MoO2Br on Mo(111)
functional: rev-vdW-DF2
shortest bond between an Mo atom of the adsorbate and an Mo atom of the surface: 2.49 angstrom
d(Br_ads–Mo_surf), shortest: 2.53 angstrom
d(O_ads–Mo_surf), shortest: 2.02 angstrom
intramolecular Mo–Br bond length of the adsorbed species: 2.75 angstrom
intramolecular Mo–O bond length of the adsorbed species: 2.00 angstrom